Computed values

formula, case, functional, remark, result
Σ27 (115)[1-10] symmetric tilt grain boundary in bcc W, -, r2SCAN, not checked against measurements, work of separation (W_sep) 5.34 J/m^2
(111) twin grain boundary in MnP-structure NiSi, -, r2SCAN, not checked against measurements; the cut leaves faces that lie above the crystal's plain ones, work of separation (W_sep) 3.09 J/m^2
Σ39 (111) twist grain boundary in diamond-cubic Si, -, PBEsol, not checked against measurements; the cut leaves faces that lie above the crystal's plain ones, work of separation (W_sep) 2.65 J/m^2
Σ77 (645)[11-2] symmetric tilt grain boundary in CsCl-type RuAl, -, PBEsol, not checked against measurements, work of separation (W_sep) 4.52 J/m^2
Σ21 (111) twist grain boundary in rock-salt TiN, -, PBEsol, not checked against measurements; the work of separation may be too high; may not be converged, work of separation (W_sep) 4.33 J/m^2
BCC W(110)/FCC Cu(111) contact with 7 × 10¹⁴ atoms/cm² of interfacial oxygen, "bottom-to-top order, 14:18 surface-cell match, maximum strain 1.3%, 6° twist between close-packed rows of successive crystals", RPBE, the same calculation in r2SCAN missed its lab check; an idealized interface, "interface-stack work of separation, weakest plane 1.21 J/m^2"
Σ37 (610)[001] symmetric tilt grain boundary in fcc Cu, -, r2SCAN, not checked against measurements, work of separation (W_sep) 2.81 J/m^2
the Σ97 (978)[11-2] symmetric tilt grain boundary in bcc Ta, -, RPBE, not checked against measurements; may depend on the cell's size, work of separation (W_sep) 3.82 J/m^2